Task: estimate the r²SCAN result for Sr3LaVO6 (C2/c).
Answer: magnetization M 0.18 μB/atom

Task: estimate the HSE06 result for MnS (I-4m2) (-1% biaxial strain in the (001) plane).
Answer: magnetization M 0.00 μB/atom

Task: estimate the r²SCAN result for Cr4B6O15 (P1).
Answer: magnetization M 0.00 μB/atom

Q: What does GGA-PBEsol give for GdBi2O4I (P4/mmm) (at p = 2 GPa)?
A: The magnetization M is 0.88 μB/atom.

Task: estimate the r²SCAN result for Sr2NiB2O6 (P2_1/c).
Answer: magnetization M 0.18 μB/atom

Q: What does PBE+U give for NiTeO4 (P2_1/c)?
A: The magnetization M is 0.00 μB/atom.

Task: estimate the r²SCAN result for MnSe (Cmc2_1).
Answer: magnetization M 0.00 μB/atom

Q: What does LDA give for VCo2Ge (Fm-3m) (at the lattice parameters of VCo2Si)?
A: The magnetization M is 0.52 μB/atom.

Task: estimate the r²SCAN result for Mo4InSe8 (F-43m) (+3% uniaxial deformation along [110]) (remark: doubtful: the cells may differ in a second way, such as a distortion that only some of them made, so their differences needn't come from the stated change).
Answer: magnetization M 0.08 μB/atom

Task: estimate the GGA-PBE result for SrCo3P (P4/nmm).
Answer: magnetization M 0.00 μB/atom

Task: estimate the PBE+U result for Gd2Al3Ge4 (Cmce).
Answer: magnetization M 0.00 μB/atom

Task: estimate the GGA-PBE result for H2NiSeO5 (C2/c).
Answer: magnetization M 0.22 μB/atom

Task: estimate the GGA-PBE result for Fe3Pt2Co3 (P-4m2) (-1% equibiaxial strain in (001)).
Answer: magnetization M 1.75 μB/atom

Task: estimate the PW91 result for Na2FeO3 (Cmc2_1) (-0.5% equibiaxial strain in (001)).
Answer: magnetization M 0.00 μB/atom

Q: What does PBE+U give for Ag2NiSi2O6 (Fdd2)?
A: The magnetization M is 0.18 μB/atom.

Q: What does GGA-PBE give for L10 CoPd?
A: The magnetization M is 1.16 μB/atom.
Measurements on CoPd (Fm-3m) find a saturation moment per atom of 1.16 μB (extrapolated to 0 K and infinite field, magnetic induction).